Within scalar-relativistic r2SCAN, an isolated Ti⁰–Lu⁰ atom pair (lowest electronic state found, relative to the separated-atom limit) (remark: not checked against measurements) is found to have a pair interaction energy at an interatomic distance of 0.7 Å of 609.3 eV, a pair interaction energy at an interatomic distance of 0.8 Å of 353.3 eV and a pair interaction energy at an interatomic distance of 0.9 Å of 208.8 eV.

Within ωB97M-V//ωB97X-D3(BJ), Cl-atom loss on electron ionization of gaseous SbCl2 (products: SbCl⁺ + Cl + 2 e⁻) (remark: not checked against measurements) is found to have a thermochemical threshold at 0 K of 11.58 eV.